Q: What does r2SCAN+rVV10 give for the reaction AsH3(g) → AsH2* + H* (dissociative adsorption) at the two atoms of one dimer (bare Si and bare Si) on Si$_{0.5}$Ge$_{0.5}$(001)-(2×1), clean surface (surface supercell of 2.46 nm²) (remark: one random arrangement of the alloy)?
A: The As-Si distance at the transition state (a bond that the reaction forms) is 2.41 Å, the H-Si distance at the transition state (a bond that the reaction forms) is 2.15 Å, the As-H distance at the transition state (a bond that the reaction breaks) is 1.63 Å and the lower bound on the transition state's imaginary frequency is 834 cm-1.